Computed values

| Compound | Symmetry | Case | Functional | Median lifetime of heat-carrying phonons [ps] |
|---|---|---|---|---|
| KBO2 | R-3c | at 300 K | r²SCAN | 2.2 |